First-principles data

Within LDA, a (010)-oriented orthorhombic YGe2NbO6 surface (Amm2, No. 38) (6.2 Å film) (remark: doubtful: it includes the strain energy of another functional's geometry) is found to have a surface energy of 0.8 J/m2.
a (100)-oriented tetragonal RuZr2Ge2 surface (P4/mbm, No. 127) (9.7 Å film) was studied in HSE06 (remark: doubtful: it includes the strain energy of another functional's geometry), where its surface energy equals 2.1 J/m2.
a (101)-oriented tetragonal ordered LaGa0.8Al0.2 surface (P4/mmm, No. 123) (7.3 Å film) was studied in r2SCAN+SOC (remark: doubtful: it includes the strain energy of another functional's geometry), where its surface energy equals 1.0 J/m2.
The (10-10) surface of Sc8Te (P-62m) (14.5 Å film) was studied in HSE03 (remark: doubtful: it includes the strain energy of another functional's geometry), where its surface energy equals 1.4 J/m2.
Within MACE-MPA-0 (machine-learned potential), a (001)-oriented orthorhombic PtZrGe surface (Pnma, No. 62) (11.5 Å film) is found to have a surface energy of 1.8 J/m2.
a (001)-oriented orthorhombic Pd2MgAs surface (Pnma, No. 62) (8.4 Å film) was studied in HSEsol (remark: doubtful: it includes the strain energy of another functional's geometry), where its surface energy equals 1.2 J/m2.
a (100)-oriented monoclinic CdPb5S6 surface (C2/m, No. 12) (10.1 Å film) was studied in r2SCAN, where its surface energy equals 0.5 J/m2.
Within HSE06, the (001) surface of FePd3Cu (Cmcm) (5.8 Å film) (remark: doubtful: it includes the strain energy of another functional's geometry) is found to have a surface energy of 1.6 J/m2.
a (110)-oriented tetragonal MoV2 surface (I4/mmm, No. 139) (8.5 Å film) was studied in LDA (remark: doubtful: it includes the strain energy of another functional's geometry), where its surface energy equals 3.0 J/m2.
a (11-20)-oriented trigonal Ag2CaS2 surface (P-3m1, No. 164) (6.2 Å film) was studied in LDA+SOC, where its surface energy equals 0.8 J/m2.
a (010)-oriented monoclinic Li3SbNi2O6 surface (C2/m, No. 12) (4.5 Å film) was studied in SevenNet-0 (machine-learned potential), where its surface energy equals 1.1 J/m2.
a (100)-oriented orthorhombic bismuth phosphate surface (Cmcm, No. 63) (7.0 Å film) was studied in r2SCAN, where its surface energy equals 0.4 J/m2.